{"compound": "CCCCC adsorbed on Rh(211)", "method": "rev-vdW-DF2", "nearest surface Rh distance from adsorbate C [Å]": 1.97, "longest C–C bond in the adsorbed species [Å]": 1.47}